Calculated properties

Within GFN1-xTB (tight binding), 2H-SiC in P63mc (+4.5% shear strain between [1-100] and [11-20]) is found to have a theoretical lowest direct band-gap energy E_dir of 4.082 eV. In the lab, unstrained SiC (3C, F-43m) shows a smallest direct gap of 6.0 eV (298 K).
Within DFT-r2SCAN, Mg6S2Te3Se in P1 is found to have a theoretical lowest direct band-gap energy E_dir of 2.888 eV.
Within DFT-HSE06, AgNO3 in R-3c is found to have a theoretical lowest direct band-gap energy E_dir of 3.126 eV.
Within DFT-HSE06, In2C3N6 in C2/m (+3% uniaxial deformation along [100]) is found to have a theoretical lowest direct band-gap energy E_dir of 2.785 eV.
the bismuth indium oxide BiInO3 in Cm was studied in r2SCANh+SOC, where its theoretical lowest direct band-gap energy E_dir equals 4.334 eV.
Be2STe in I-42d (+3.6% (001) biaxial strain, out-of-plane dimension fixed) was studied in DD-RSH-CAM, where its theoretical lowest direct band-gap energy E_dir equals 3.225 eV.
the lanthanum vanadium oxide LaVO4 in P4/nbm (pressure: 3 GPa) was studied in optPBE-vdW, where its theoretical lowest direct band-gap energy E_dir equals 2.529 eV.
Within DD-RSH-CAM, CsScSe2 in P-3m1 is found to have a theoretical lowest direct band-gap energy E_dir of 2.833 eV.